## Sr2Cu3InO7 in Pmmm, #47, +1% uniaxial strain along [001]
GGA-PBEsol results
DOS within ~0.4 eV of E_F: 0.286 states/eV per atom

## ordered Si1.5Ge0.5C in P3m1, #156
GFN1-xTB (tight binding) results
DOS within ~0.4 eV of E_F: 0.281 states/eV per atom

## Zr3Al3C5 in P6_3/mmc, #194
SCAN results
DOS within ~0.4 eV of E_F: 0.086 states/eV per atom

## CaMg9Co2 in P6/mmm, #191, +1.6% uniaxial strain along [1-100], other dimensions held
GGA-PBE results
DOS within ~0.4 eV of E_F: 0.770 states/eV per atom
strain-induced change in total energy: 1.305 meV/atom
uniaxial normal stress (compression negative): 0.970 GPa

## Ru5NiGe3Si3 in Imm2, +1.6% uniaxial strain along [010]
rSCAN results
DOS within ~0.4 eV of E_F: 0.399 states/eV per atom

## Ba2SmCu3O7 in Pmmm, #47
GGA-PBEsol results
DOS within ~0.4 eV of E_F: 0.660 states/eV per atom
spin polarisation near the Fermi level: 55.01 %

## Hf3TaTi2N6 in C2/m, #12, -4.5% biaxial strain in the (001) plane
revTPSS results
DOS within ~0.4 eV of E_F: 0.360 states/eV per atom

## MnFe2Ni9 in Cmmm, #65, +1.6% biaxial strain in the (001) plane
LDA results
DOS within ~0.4 eV of E_F: 0.875 states/eV per atom
spin polarisation near the Fermi level: -31.88 %
maximum site-projected spin moment: 3.071 Bohr magnetons

## Pt4Ni4Pd3Si5 in Pm, #6, +1.5% shear strain between [010] and [001]
r²SCAN results
DOS within ~0.4 eV of E_F: 0.456 states/eV per atom

## Ni3AgN in P4/mmm, #123, on the lattice of Mn3AgN
r²SCAN results
DOS within ~0.4 eV of E_F: 0.930 states/eV per atom

## CoZn3 in P4_2/mnm, #136
WC results
DOS within ~0.4 eV of E_F: 0.383 states/eV per atom
maximum site-projected spin moment: 0.001 Bohr magnetons

## MgSb2 in I4/mmm, #139
LAK results
DOS within ~0.4 eV of E_F: 0.461 states/eV per atom

## Ag5In3Bi4 in Pmm2, #25, on the lattice of Ag5In3Sb4
r²SCAN results
DOS within ~0.4 eV of E_F: 0.348 states/eV per atom

## ZrPt6Si6 in P6/mmm, #191, at 10 GPa
GGA-PBE results
DOS within ~0.4 eV of E_F: 0.449 states/eV per atom

## VMoSeTe3 in P-3m1, #164, on the lattice of WMoSeTe3
RPBE results
DOS within ~0.4 eV of E_F: 0.260 states/eV per atom
spin polarisation near the Fermi level: -25.11 %
maximum site-projected spin moment: 1.139 Bohr magnetons

## ordered Ge1.5Si1.5C in Pmm2, #25, +3.6% biaxial strain in the (001) plane, other dimensions held
GFN1-xTB (tight binding) results
DOS within ~0.4 eV of E_F: 0.136 states/eV per atom

## LiV2O4 in P2_1/m, #11
GGA-PBE results
DOS within ~0.4 eV of E_F: 0.510 states/eV per atom
spin polarisation near the Fermi level: 91.25 %
maximum site-projected spin moment: 1.397 Bohr magnetons

## Au4In7Sb in Amm2, #38, at 2 GPa
rVV10 results
DOS within ~0.4 eV of E_F: 0.317 states/eV per atom

## CoNi2RhAl4 in Imma, #74
LDA results
DOS within ~0.4 eV of E_F: 0.543 states/eV per atom
spin polarisation near the Fermi level: 0.56 %
maximum site-projected spin moment: 0.128 Bohr magnetons

## Ti3Mo3C4Si2 in P3m1
GGA-PBEsol results
DOS within ~0.4 eV of E_F: 0.494 states/eV per atom

## V3PdHg8 in P4/mmm, #123
optB86b-vdW results
remark: doubtful: the average over energy may be far from the value at the Fermi level itself, and can even change the other way
DOS within ~0.4 eV of E_F: 0.754 states/eV per atom

## NbW3S8 in Pmm2, #25, +0.5% biaxial strain in the (010) plane
vdW-DF-C09 results
remark: doubtful
DOS within ~0.4 eV of E_F: 0.228 states/eV per atom

## MnFe2Pt3Ni6 in Pmm2, #25, +3.6% biaxial strain in the (100) plane
AM05 results
DOS within ~0.4 eV of E_F: 0.879 states/eV per atom
spin polarisation near the Fermi level: -36.39 %
maximum site-projected spin moment: 3.447 Bohr magnetons

## Ti3Ta5C4 in P3m1, #156
GGA-PBEsol results
DOS within ~0.4 eV of E_F: 0.638 states/eV per atom

## Ti6AlSiC4 in P-6m2, #187
GGA-PBE results
DOS within ~0.4 eV of E_F: 0.311 states/eV per atom

## defect pyrochlore CsW2O6
GGA-PBEsol results
remark: doubtful
DOS within ~0.4 eV of E_F: 0.503 states/eV per atom

## LaSi2 in P4_332, #212
rVV10 results
DOS within ~0.4 eV of E_F: 0.736 states/eV per atom

## NbRuCo2 in Pmm2, #25, +0.5% uniaxial strain along [100]
GGA-PBEsol results
DOS within ~0.4 eV of E_F: 1.073 states/eV per atom
strain-induced change in total energy: 0.164 meV/atom
uniaxial normal stress (compression negative): 1.113 GPa

## ordered ZrS1.5Te0.5 in Pmn2_1, #31
LDA results
DOS within ~0.4 eV of E_F: 0.392 states/eV per atom

## WMoN2 in C2/c
GGA-PBE results
remark: doubtful: the cells may differ in a second way, such as a distortion that only some of them made, so their differences needn't come from the stated change
DOS within ~0.4 eV of E_F: 0.453 states/eV per atom
E − E(Cm ordering): 11.07 meV/atom

## TlFeO3 in R-3c, #167
GGA-PBE results
DOS within ~0.4 eV of E_F: 0.537 states/eV per atom
spin polarisation near the Fermi level: -47.45 %
maximum site-projected spin moment: 2.791 Bohr magnetons

## ZrTaNbN3 in C2/c, #15
revPBE results
DOS within ~0.4 eV of E_F: 0.345 states/eV per atom